amorphous indium gallium zinc oxide with an atomic ratio of In:Ga:Zn = 2:1:3, Zn atom (bonded to 4 O; 3.06 Å from the defect) at an O vacancy holding two H (charge 0; as two H on metals; the missing O was bonded to 1 Ga and 3 Zn; nearest metals Zn at 1.9 Å, Zn at 2.0 Å, Zn at 2.5 Å, Ga at 3.2 Å and Zn at 3.3 Å); LAK on r2SCAN geometries (remark: such values missed their lab check; a learned potential made the glass; the sign means little, as η is near 1); zinc-67 quadrupolar coupling C_Q 11.9 MHz
CdTe, P dopant on a Te site, -1 charge state, Td symmetry; RPBE at r2SCAN's lattice; mean bond length d_P–Cd from the defect P to its 4 nearest Cd atoms (64-atom host supercell, 1×1×1 k-mesh) 2.514 Å
product complex of the gas-phase ligand exchange Pt(CH3)2(cod) + SiCl4 → Pt(CH3)(cod)Cl + SiCl3CH3, singlet; cod: 1,5-cyclooctadiene; ωB97M-V//ωB97X-D3(BJ) (remark: not checked against measurements); ΔH(298 K) relative to separated reactants -82.7 kJ/mol
substrate-free film with 4 layers of cations cut parallel to (001) from a theta-phase Al2O3 crystal (C2/m), indices in the a, b, c = 11.8, 2.9, 5.6 Å setting, adsorbate-free; r2SCAN+rVV10 (remark: not checked against measurements; it may have no barrier to the lower form; only metastable; the k-mesh can miss a band edge); IE (higher-E_vac face) 8.61 eV; ionization energy (IE) on the side with the lower vacuum energy 6.23 eV; electron affinity (E_vac − EC), higher-E_vac face 5.62 eV; lower-vacuum-level-side electron affinity 3.24 eV; calculated band-gap energy (counting any surface states) 2.99 eV
the reaction Al(N(CH3)2)F2* → AlF2* + N(CH3)2* on Al-terminated NiAl(100); harmonic transition-state theory on r2SCAN+rVV10//rev-vdW-DF2 (remark: the same calculation in rev-vdW-DF2 missed its lab check on barriers); log₁₀ of the forward rate constant kf (s⁻¹) at 200 °C 3.5; log₁₀ of the forward rate constant kf (s⁻¹) at 300 °C 5.3; log₁₀ of the forward rate constant kf (s⁻¹) at 400 °C 6.6; log10 of the reverse rate constant in s⁻¹ at 300 °C, per site at unit coverages 7.5; log10 of the reactive sticking coefficient at 300 °C 0.0
the reaction AlH(hfac)* → AlH* + hfac* on Cu(111), hfac: hexafluoroacetylacetonate; harmonic transition-state theory on r2SCAN+rVV10//rev-vdW-DF2 (remark: the same calculation in rev-vdW-DF2 missed its lab check on barriers; a much lower path may exist); log₁₀ of the forward rate constant kf (s⁻¹) at 200 °C -10.8; log₁₀ of the forward rate constant kf (s⁻¹) at 300 °C -6.7; log₁₀ of the forward rate constant kf (s⁻¹) at 400 °C -3.8; log10 of the reverse rate constant in s⁻¹ at 300 °C, per site at unit coverages 6.8
IrTa (space group Pmma, #51), monocrystalline with (010) top facet, current flow in the plane of that facet and normal to [001], zero surface specularity; PBEsol + a Boltzmann size-effect model (remark: not checked against measurements; its bulk resistivity comes from a calculation that missed its lab check; the lattice has imaginary phonons at 295 K in one or more functionals); resistivity of a 5 nm wide square wire at 295 K 65.6 μΩ·cm; resistivity of a 10 nm wide square wire at 295 K 55.2 μΩ·cm; resistivity of a 20 nm wide square wire at 295 K 50.0 μΩ·cm
otherwise unpassivated InN(10-10) surface, reaction Ga(C2H5)3(g) + NH2* → NH(Ga(C2H5)2)* + C2H6(g) (exchange with a surface group; the two bonds swap partners) at a surface In atom, H on an adjacent N, 1.61 nm² surface cell; transition-state theory on HSE06-D3(BJ)//r2SCAN+rVV10 (remark: not checked against measurements; a higher saddle may lie on the way; other bonds change too; the surface rearranged as it relaxed); decadic logarithm of the kinetic constant in 1/s for an intermediate crossing the barrier at 400 °C -8.0; decadic logarithm of the kinetic constant in 1/s for an intermediate crossing the barrier at 550 °C -4.1; decadic logarithm of the kinetic constant in 1/s for an intermediate crossing the barrier at 700 °C -1.4
inward migration of atomic hydrogen at the (100) surface of tungsten, 1.2 H atoms per nm², from the lowest-energy adsorption site to the lowest-energy subsurface site at depth ≤ 2.15 Å; r2SCAN+rVV10 on rescaled rev-vdW-DF2 geometries (remark: the same calculation in rev-vdW-DF2 missed its lab check); zero-point-exclusive overall barrier height 1.74 eV
the gas-phase dissociative ionization e⁻ + GeCl3(hfac) → GeCl3 + hfac⁺ (rearranged) + 2 e⁻, hfac: hexafluoroacetylacetonato; ωB97M-V//ωB97X-D3(BJ) (remark: not checked against measurements); 0 K thermochemical limit for the reaction 12.94 eV
CH3CH(CH3)OH(a) → CH3CH(CH3)O(a) + H(a) on the Mo(110) surface with a preadsorbed oxygen density of 10.7 atoms/nm², A = 1.12 nm²; r2SCAN+rVV10//rev-vdW-DF2 (remark: the same calculation in rev-vdW-DF2 missed its lab check on clean surfaces' barriers; the layer has a lower arrangement that the search missed; any barrier to entering the layer is left out); ETS relative to the gas-phase reactant -0.76 eV
one N atom replacing one O atom in amorphous Ga-Zn oxide (Ga:Zn atomic ratio 2:1), at an O site with original bond lengths of 1.83 and 1.84 Å (Ga–O) and 2.02 Å (Zn–O); HSE06 (relaxed in HSE06) (remark: a learned potential made the glass; not checked against measurements, and a related check on crystals missed; one site in one model); reaction energy ΔE for V_O (charge 0) + ½N2 → filled site (charge -1) with EF at the conduction band minimum (negative if favourable) 0.02 eV